DFT results

| formula | space group | case | theory | remark | result |
|---|---|---|---|---|---|
| gas-phase ion-pair formation e⁻ + ZnMe(iBu) → ZnMe⁻ + iBu⁺ (rearranged) + e⁻ | - | - | r²SCAN-D4//ωB97X-D3(BJ) | not checked against measurements | thermochemical threshold energy at 0 K 8.51 eV |
| pseudomorphic Ag film on the bare Ta-terminated θ-TaN(0001) surface | - | - | r²SCAN+rVV10 | - | biaxial misfit strain (positive if stretched) (against its own fcc (111)) 1.6 % |
| tetragonal (P42/nmc) HfO2 with Al on 3.12% of the cation sites and F on 1.56% of the anion sites | - | stress-free, one quasi-random Hf31AlO63F cell | r2SCAN | not checked against measurements; the tetragonal cell is distorted, and is tetragonal only on average | shortest edge of the pseudocubic cell 5.061 Å; middle edge of the pseudocubic cell 5.082 Å; longest edge of the pseudocubic cell 5.215 Å |
| a Ga dangling bond (backed by three N) near the interface of Si3N4 on GaN(1-100) | - | 0.7 Å into the GaN from interface 1, total charge 0, reaction: Ga• + H2 → Ga-H + H | r²SCAN+rVV10 | one path at one site in one model; a doubtful saddle; no saddle lies above both ends; not checked against measurements | energy of the transition state relative to the neutral dangling bond alone and H2 in the gas 1.52 eV |
| clean ruthenium (0001) surface | - | reaction [C2H3O2]* + Ru(chd)(CO)3 → [C2H3O2]Ru(chd)(CO)2* + CO (Ru(chd)(CO)3 = tricarbonyl(1,3-cyclohexadiene)ruthenium) at a full inhibitor layer of acetic acid (bound by AcOH → C2H3O2* + ½ H2; 7.6 per nm²), 1.57 nm² of surface per supercell | rev-vdW-DF2//r²SCAN+rVV10 | not checked against measurements; an unconfirmed saddle | transition-state energy (relative to the separated reactants) 1.97 eV; activation barrier (from the adsorbed state) 2.36 eV |
| amorphous HfO$_2$ with a surface OH density of 6.7 nm⁻² | - | C atom (bonded to H, N and C; one of 2 alike) of intact adsorbed pyridine, coverage = 0.84/nm2 | PBEsol ΔSCF on r²SCAN+rVV10 geometries | its lab check passed, but had no case like this; one small patch, and a learned potential made the glass | core-level C 1s binding energy (from the vacuum level of the adsorbate-free surface, calibrated to one measured line) 290.44 eV |
| amorphous InGaZnO4 with 6.9 OH per nm² | - | surface Ga atom (bonded to 4 O, and to O of the adsorbate; 2.6 Å below the adsorbate-free surface's top heavy atom) beside intact adsorbed H2O, coverage 0.86 per nm² | PBEsol ΔSCF on r²SCAN+rVV10 geometries | its lab check passed, but had no case like this; one small patch, and a learned potential made the glass; the surface is metastable, as it has a lower form; its calibration, in a metal, may not carry over | core-level Ga 2p3/2 binding energy (from the vacuum level of the adsorbate-free surface, calibrated to one measured line) 1121.99 eV |
| zincblende SiGe | F$\bar{4}$3m | interstitial gold (Au$_\text{i}$), ordered alloy, lowest-energy configuration along the migration path | PBEsol | a rival form or path lies close; not checked against measurements | relaxation volume (charge +1, Fermi level at the valence band top) 20.0 Å³; relaxation volume (charge +1, Fermi level at the conduction band bottom) 16.9 Å³ |